Calculated properties

Compound & Space group & Functional & Result \\
\hline
CdH$_{2}$SBr$_{2}$ & No. 36 & r²SCAN+rVV10 shifted to the HSE06 gap & onset of direct absorption at 1 per μm 4.22 eV; computed onset above band gap 0.26 eV; onset of direct absorption at 10 per μm 4.90 eV; direct absorption at 589 nm 0.00 per μm; efficiency of an ideal solar cell 0.5 μm thick by direct absorption 0.0 % \\
Ca2LaRuO6 & Pc & r²SCAN & distance to the next valence band of its spin 0.00 eV \\
Na$_{3}$Cd$_{2}$NpS$_{6}$ & No. 12 & r²SCAN shifted to the HSE06 gap & refractive index at 589 nm (nearly perpendicular to the ab plane) 2.48; refractive index at 589 nm (at 8° from a) 2.92; refractive index at 589 nm (along b) 3.22 \\
GeTeSe & No. 1 & r²SCAN + spin-orbit coupling & valence spin splitting 180 meV; valence spin splitting coefficient α 0.83 eV Å; conduction spin splitting 130 meV \\
CaTa$_{4}$N$_{6}$ & No. 63 & r²SCAN & width of hyperbolic range 0.00 eV; mean interband ε2 from 800 to 2500 nm 18 \\
K$_{2}$(OH)Br & No. 11 & r²SCAN & volume 22.9 Å³ per atom \\
MnTiVSe$_{4}$ & No. 8 & r²SCAN & elastic constant (C11) 104 GPa; elastic constant (C12) 30.7 GPa; elastic constant (C13) 34.9 GPa; elastic constant (C22) 122 GPa; elastic constant (C23) 37.2 GPa; elastic constant (C33) 113 GPa \\
LaMgInSe$_{3}$ & No. 63 & r²SCAN+rVV10 & electron density of states mass 0.88 m_e; effective density of conduction states at 300 K 2.1e+19 per cm³; distance to the next conduction band 0.23 eV; hole mass 0.69 m_e; hole density of states mass 0.74 m_e; effective density of valence states at 300 K 1.6e+19 per cm³ \\